Calculated properties

Calculations on an ultrathin sheet of SnGeSe2 with rev-vdW-DF2 yield an E_form of -0.28 eV atom⁻¹.
With DFT-r2SCAN, we obtain for Sn2CdZnO4 in P4/mmm an E_form of -0.90 eV atom⁻¹.
Calculations on NiBa2Cl4I2 in I4/mmm with MACE-MPA-0 (machine-learned potential) yield an E_form of -1.73 eV atom⁻¹.
Calculations on R-diniobium pentoxide in C2/m with DFT-PBE (remark: doubtful: it includes the strain energy of another functional's geometry) yield an E_form of -2.64 eV atom⁻¹. As measured, Nb2O5 (phase not stated) has a formation enthalpy of -1940 kJ/mol (298 K).
With DFT-PBE, we obtain for FeV4Si in P4/mcc an E_form of -0.21 eV atom⁻¹.
With DFT-PBEsol, we obtain for NiPd3Ge2Si2 in Pm an E_form of -0.51 eV atom⁻¹.
With DFT (LDA), we obtain for HgCo2Ti in Fm-3m an E_form of -0.14 eV atom⁻¹.
Calculations on TiZrCa2O6 in P4/mmm with AM05 (remark: doubtful: it includes the strain energy of another functional's geometry) yield an E_form of -3.20 eV atom⁻¹.